Calculations on Li$_{2}$Ca$_{2}$Br$_{5}$Cl (space group P1, no. 1) with r²SCAN yield a mass density of 3.215 g/cm3, an avg. NN distance r$_{NN}$ of 2.640 Å, a unit-cell edge length a of 6.979 Å, a length of lattice vector b of 7.019 Å, a cell parameter along the c axis of 7.517 Å and an average distance from Cl to its 4 nearest neighbors of 2.743 Å.
With r²SCAN, we obtain for NaCuF$_{2}$ (space group P6$_{3}$/mmc, no. 194) an average volume per atom of 11 A^3/atom.
With HSE, we obtain for BaAg$_{3}$Ge (space group I4mm, no. 107) (remark: without LO-TO splitting) a highest-frequency Γ mode without LO–TO splitting of 188 1/cm.
With WC, we obtain for Hf$_{3}$NbC$_{4}$ (space group P4/mmm, no. 123) an electronic DOS in a window of about ±0.2 eV centered on the Fermi energy of 0.212 states/eV per atom.
With r²SCAN, we obtain for Sr$_{2}$CaSnTeSe$_{3}$ (space group Pm, no. 6) an orientationally averaged electronic relative permittivity ε$_{r}$,∞ of 6.649 and a n$_{∞}$ (orientational average) of 2.579.
Calculations on Si$_{7}$C (space group Pmm2, no. 25) (under uniaxial strain of -2.4% in the [100] direction) with HSE03 yield a strain energy per atom of 5.887 meV/atom and a uniaxial stress (tension positive) of -4.815 GPa.
Calculations on cubic ZnIrBa₂O₆ (space group Fm3̄m, cubic) (+2% biaxial strain in the (001) plane, other dimensions held) with GGA-PBEsol (remark: not the ground state) yield a maximum spin magnetic moment on a single atom of 1.138 μ_B, a strain energy per atom of 9.073 meV/atom and a ⟨σ$_{∥}$⟩ (tension positive) of 5.330 GPa.
Calculations on In$_{2}$Ga$_{2}$S$_{2}$TeSe (space group Pm, no. 6) with GGA-PBEsol (remark: doubtful) yield an orientationally averaged electronic relative permittivity ε$_{r}$,∞ of 12.47 and a n$_{∞}$ (orientational average) of 3.531.
Calculations on Ga$_{2}$AlPSb$_{2}$ (space group P3m1, no. 156) (under uniaxial strain of +0.75% in the [1$\bar{1}$00] direction) with DFT-LDA yield a theoretical band gap of 0.0 eV.
With r²SCAN, we obtain for Cu$_{3}$TaSe$_{3}$Te (space group R3m, no. 160) a lowest zone-center optical phonon frequency (negative if imaginary) of 70.84 1/cm, a lattice thermal conductivity at 300 K, averaged over x, y and z of 4.411 W/(m·K), a basal-plane (⊥ c) lattice thermal conductivity at T = 300 K of 4.288 W/(m·K), a κ$_{L}$ along the c axis at 300 K of 4.659 W/(m·K) and a directionally averaged lattice thermal conductivity at 300 K without isotope scattering of 4.450 W/(m·K).
With WC, we obtain for BaCaAuAs (space group F$\bar{4}$3m, no. 216) a C$_{44}$ of 12.13 GPa, a Hill-averaged Poisson ratio of 0.327, an aggregate compressional wave velocity V$_{P}$ of 3.258 km s⁻¹, a transverse elastic wave velocity in the polycrystal of 1.653 km s⁻¹ and a θ$_{D}$ from elastic constants of 183.9 K.
Calculations on CuInTe$_{2}$ (space group I$\bar{4}$2d, no. 122) with BEEF-vdW yield a formation energy from the elements of -0.3 eV atom⁻¹. Experimentally, it has a formation enthalpy of -107.1 kJ/mol.